Calculated properties

compound  system  theory  remark  result
individual Ti atom on the (0001) surface of Mg  -  RPBE  the same calculation in r2SCAN+rVV10 missed its lab check on barriers  hopping barrier along the easiest diffusion direction 0.046 eV
INT2 for Zr–O bond cleavage in Zr(OH)3-OZr(OH)3 (ZrO2 cluster model) by aqueous HF2⁻  1 further explicit water, etchant at 1 mol/L, a path on which the metal first binds the new group; at this point: with the bond whole and a new group other than water on the metal  ωB97M-V/SMD//B3LYP-D4  -  Zr–O(leaving group) Wiberg bond index 0.76; intrinsic atomic orbital (IAO) charge on the Zr center 1.74 e; q_IAO(leaving O) -0.87 e
monoclinic zirconia  C dopant on an O site, O site surrounded by 3 Zr atoms averaging 2.09 Å away, m_tot(q = +5) = 1 μB, m_tot(q = +4) = 0 μB, q = +4 not in its ground-state configuration  r²SCAN + one-dimensional multiphonon theory with HSE06 coupling  it has rearranged away from the named sites; one charge is never the lowest (negative U); the host also self-traps holes; the repulsion is overstated; such values missed their lab check badly, and real capture can be far faster  σp (direct multiphonon, 300 K, q = +4) 6.6e-24 cm²
h-BN-like bulk Zn0.67Mg0.33O (layers kept flat) with 8.33% of the cations replaced by Li and 4.17% of the O atoms removed for charge compensation  no applied stress, one SQS realization with cell contents Zn28Mg16Li4O46  r²SCAN+rVV10  not checked against measurements  a-axis lattice parameter 3.450 Å; unit-cell parameter c 4.305 Å
clean Ta(110) surface  surface Ta atom (bonded to 10 Ta, and to Br of the adsorbate; level with the adsorbate-free surface's top heavy atom; one of 3 alike) beside reacted HBr (split into Br (on Ta) and H (on Ta)), adsorption density 0.81 nm⁻²  r²SCAN on r²SCAN+rVV10 geometries  other products may be lower  Bader effective charge of tantalum in the ground state 0.08 e; Ta Bader charge (core-hole state, incl. hole charge) -0.61 e
interstitial H near the interface of amorphous Al2O3 on SnO(001)  depth 0.0 Å in SnO from interface 1, O-bonded (1) at charge +1, Sn-bonded (1) at charge -1  HSE06+D3(BJ)  one site in one model; a metastable level; includes a wider rearrangement of the stack; the H stays a proton, with its electrons on the stack's own atoms; this method missed its lab check  Fermi level position above the SnO VBM where the stable charge state changes between 0 and -1 0.22 eV; CTL (0/-1) depth below the SnO CBM 0.03 eV; (0/-1) charge transition level above the VBM of amorphous Al2O3 3.21 eV; EC − Et (0/-1, a-Al2O3) 2.23 eV
fluorinated β-Ga2O3(010), with 2.9 terminal F and 8.7 bridging F per nm²  surface Ga atom (bonded to 5 O and F; 2.9 Å below the adsorbate-free surface's top heavy atom) beside reacted SiMe3Cl (split into C3H9Si (on F) and Cl (on Ga)), coverage 0.73 per nm²  HSE06 ΔSCF on r²SCAN+rVV10 geometries  its lab check passed, but had no case like this; the surface is metastable, as it has a lower form; its calibration, in a metal, may not carry over; other products may be lower  Ga 2p3/2 BE (vs. E_vac of the adsorbate-free surface, one-point calibration to experiment) 1124.80 eV
Pca2₁ Hf0.5Zr0.5O2 with 6.25% Tm on cation sites, compensated by vacancies on 1.56% of O sites  zero stress, single Hf15Zr15Tm2O63 SQS, homogeneous polarization switching via Pbcm, O ions crossing the cation planes  LDA  the same calculation in r2SCAN+rVV10 missed its lab check; real films switch at far lower fields  homogeneous-switching coercive field from the path's steepest slope, forward 18.2 MV/cm; ideal coercive field from the steepest point of the switching energy profile, backward 16.7 MV/cm